Computed values

Compound & Space group & Case & Method & Remark & Result \\
\hline
Ge(100)-(2×1), with one OH and one H on each dimer, and every OH on the same side of the row & - & band of the bend of OH bonded to Ge (2 modes per cell) at the reacting site before the step O-H* + Hf(NMe2)4 → O-Hf(NMe2)3* + HNMe2, 1.3 nm² cell & rev-vdW-DF2 & - & mean harmonic wavenumber weighted by IR intensity 915 cm^-1 \\
amorphous SiO$_{2}$ with a surface OH density of 4.1 nm⁻² & - & band of the Si-O stretch of OH bonded to Si (mixed with the bend of OH bonded to Si; the higher in wavenumber of 2 such; one mode per cell) at the reacting site before the step O-H* + O-SiH3* → (O)2SiH2* + H2 (earlier: SiH3(NiPr2) binds at O-H and loses NiPr2 as HNiPr2), slab model with a cell area of 1.5 nm² & PBEsol & such values missed their lab check in r2SCAN+rVV10; one small patch, and a learned potential made the glass & wave number (harmonic) 980 cm^-1 \\
silicon-I & - & complex of oxygen at an interstitial site and substitutional sulfur, charge 0, Cs symmetry, local vibrational mode: the 2nd highest of 2, mostly of atoms other than the defect's O and S & HSE06 at r2SCAN's lattice & - & harmonic frequency calculated in the 64-atom host supercell with one k-point 542 cm^-1 \\
β-Si$_{3}$N$_{4}$(0001) surface terminated with 6.0 NH$_{2}$ and 6.0 NH per nm² & - & band of the Si-C stretch of CH3 bonded to Si (mixed with the rock of CH3 bonded to Si; bend of NH bonded to two Si; one mode per cell) at the reacting site after the step N-H* + SiMe3Cl → N-SiMe3* + HCl, slab model with a cell area of 1.5 nm² & r2SCAN+rVV10 & such values missed their lab check in r2SCAN+rVV10; the product may have lower forms; less sure, as it couples to atoms that were held & wave number (harmonic) 704 cm^-1 \\
wurtzite gallium nitride & P6$_{3}$mc & oxygen at an interstitial site, charge 0, Cs symmetry, local vibrational mode: the highest of 3, mainly a stretch of N-O & HSE06 at r2SCAN's lattice & - & wave number within the harmonic approximation 1100 cm^-1 \\
H-covered 4H-SiC(0001) with bilayer steps & - & band of the Si-H stretch of SiH bonded to three C (one mode per cell) at the reacting site before the step H* + H* → H2(g) (at an atom of a step's edge and the lower terrace's nearest (C-H and Si-H); with very narrow terraces), 2.6 nm² cell & r2SCAN+rVV10 & - & wave number (harmonic) 2164 cm^-1; anharmonic wavenumber ν̃_anh (Morse approximation) 2085 cm^-1; ν̃_harm with H replaced by ²H 1555 cm^-1 \\
zircon-type hafnium silicate & - & complex of hydrogen at an interstitial site and the silicon vacancy, charge -3, C1 but nearly Cs symmetry, local vibrational mode: the only one, mainly a stretch of O-H & RPBE at r2SCAN's lattice & - & wave number within the harmonic approximation 3171 cm^-1 \\
gaseous RhF2 & - & name: rhodium difluoride & ωB97X-D3(BJ) & - & harmonic wavenumber of normal mode 1 of 4 in order of increasing frequency 143 cm^-1; harmonic wavenumber of normal mode 2 of 4 in order of increasing frequency 143 cm^-1; harmonic wavenumber of normal mode 3 of 4 in order of increasing frequency 616 cm^-1; harmonic wavenumber of normal mode 4 of 4 in order of increasing frequency 690 cm^-1 \\
wurtzite AlN & P63mc & vacancy of Al next to interstitial H, charge -2, Cs symmetry, local vibrational mode: the 3rd highest of 3, a bend or wag of H across its bond to N & RPBE at r2SCAN's lattice & - & wave number within the harmonic approximation 973 cm^-1 \\
monoclinic hafnia & - & beryllium substitutional on hafnium, charge -2, C1 symmetry, local vibrational mode: the highest of 2 & r²SCAN & its lab check passed, but had no case like this & wave number within the harmonic approximation 999 cm^-1; harmonic vibrational frequency with ¹⁸O substituted for ¹⁶O at an O site 1.53 Å from the defect Be atom 990 cm^-1 \\
gaseous S(OH) & - & name: hydroxosulfur & ωB97X-D3(BJ) & - & harmonic wavenumber of normal mode 1 of 3 in order of increasing frequency 901 cm^-1; harmonic wavenumber of normal mode 2 of 3 in order of increasing frequency 1187 cm^-1; harmonic wavenumber of normal mode 3 of 3 in order of increasing frequency 3805 cm^-1 \\
gaseous WFCl2⁺ & - & triplet, cation of: dichlorofluorotungsten & ωB97X-D3(BJ) & a ground state's spin is unsure & harmonic wavenumber of normal mode 1 of 6 in order of increasing frequency 63 cm^-1; harmonic wavenumber of normal mode 2 of 6 in order of increasing frequency 83 cm^-1; harmonic wavenumber of normal mode 3 of 6 in order of increasing frequency 130 cm^-1; harmonic wavenumber of normal mode 4 of 6 in order of increasing frequency 459 cm^-1; harmonic wavenumber of normal mode 5 of 6 in order of increasing frequency 487 cm^-1; harmonic wavenumber of normal mode 6 of 6 in order of increasing frequency 793 cm^-1 \\
gaseous YCl2I⁺ & - & doublet, cation of: dichloroiodoyttrium & ωB97X-D3(BJ) & - & harmonic wavenumber of normal mode 1 of 6 in order of increasing frequency 44 cm^-1; harmonic wavenumber of normal mode 2 of 6 in order of increasing frequency 72 cm^-1; harmonic wavenumber of normal mode 3 of 6 in order of increasing frequency 109 cm^-1; harmonic wavenumber of normal mode 4 of 6 in order of increasing frequency 187 cm^-1; harmonic wavenumber of normal mode 5 of 6 in order of increasing frequency 374 cm^-1; harmonic wavenumber of normal mode 6 of 6 in order of increasing frequency 430 cm^-1 \\
alpha-aluminum oxide & R-3c & complex of hydrogen at an interstitial site and a silicon substitutional on aluminum, charge 0, C1 symmetry, local vibrational mode: the 3rd highest of 3, a bend or wag of H across its bond to Si & HSE06 at r2SCAN's lattice & the structure may be metastable in r2SCAN & wave number within the harmonic approximation 1165 cm^-1 \\
gaseous CHBrI & - & name: bromoiodomethyl radical & ωB97X-D3(BJ) & - & harmonic wavenumber of normal mode 1 of 6 in order of increasing frequency 157 cm^-1; harmonic wavenumber of normal mode 2 of 6 in order of increasing frequency 250 cm^-1; harmonic wavenumber of normal mode 3 of 6 in order of increasing frequency 583 cm^-1; harmonic wavenumber of normal mode 4 of 6 in order of increasing frequency 804 cm^-1; harmonic wavenumber of normal mode 5 of 6 in order of increasing frequency 1178 cm^-1; harmonic wavenumber of normal mode 6 of 6 in order of increasing frequency 3259 cm^-1 \\